Simulation summary

| crystal | space group | method | calculated band-gap energy [eV] |
|---|---|---|---|
| RbTa$_2$O$_5$F | I-4m2 | HSE06 | 5.16 |